First-principles data

formula & case & functional & remark & result \\
\hline
Si3N4 on Si(001) & N atom (bonded to 3 Si at 1.72 to 1.78 Å; 4.2 Å from the defect's centre; 0.3 Å into the amorphous Si3N4 from the interface) at a Si vacancy (charge -1; spin moment 1 μB; 3.8 Å into the Si from the interface) in a stack & HSE06 ΔSCF & atoms' shifts narrowly missed their lab check; one small model of the interface; the mean of any spin-split line; atoms move off their sites & core-level shift (CLS) of N 1s from its mean binding energy inside the pristine (defect-free) amorphous Si$_{3}$N$_{4}$ -0.85 eV \\
(010) β-Ga$_{2}$O$_{3}$ hydroxylated to 5.8 bridging and 5.8 terminal OH/nm² & N atom (in C8H26HfN4; bonded to H, 2 C and Hf; donating an H bond to O; one of 2 alike) of reacted Hf(NMe2)4 (turned into C8H26HfN4 (with H2 from the slab, on O)), adsorbate coverage of 0.73 per nm² & HSE06 ΔSCF on r2SCAN+rVV10 geometries & not checked against measurements; other products may be lower & N 1s ΔBE (ref.: N bound to 2 C and 1 Hf in gaseous Hf[N(CH3)2]4) 1.82 eV \\
hydroxylated wurtzite ZnO(0001), with 5.6 bridging OH per nm² & N atom (in C5H15N2Sn; bonded to 2 C and Sn) of the adsorbed product of the step O-H* + SnMe(NMe2)3 → O-SnMe(NMe2)2* + HNMe2, coverage 0.92 per nm² & r2SCAN ΔSCF on r2SCAN+rVV10 geometries & not checked against measurements; the slab has an unscreened polarization field; the product may have lower forms & core-level N 1s binding-energy shift (relative to N bonded to 2 C and Sn in gaseous SnMe(NMe2)3) -2.34 eV; initial-state part of the N 1s shift (relative to N bonded to 2 C and Sn in gaseous SnMe(NMe2)3) -1.43 eV; final-state (screening) part of the N 1s shift (relative to N bonded to 2 C and Sn in gaseous SnMe(NMe2)3) -0.91 eV \\
NH$_{2}$- and NH-covered beta-phase Si$_{3}$N$_{4}$(0001) (6.0 and 6.0 per nm², respectively) & N atom (in Cl5H5HfN3Si2; bonded to H, Si and Hf) of the adsorbed product of the step Hf-N-H* + Si2Cl6 → Hf-N-Si(SiCl3)Cl2* + HCl (earlier: HfCl4 binds at N-H and loses Cl as HCl, then NH3 replaces the grafted group's Cl with NH2, releasing HCl (three times); SiCl3 = trichlorosilyl), adsorbate coverage of 0.67 per nm² & HSE06 ΔSCF on r2SCAN+rVV10 geometries & not checked against measurements; the product may have lower forms & N 1s core-level shift with respect to N bound to 3 H atoms in gaseous NH$_{3}$ -5.33 eV \\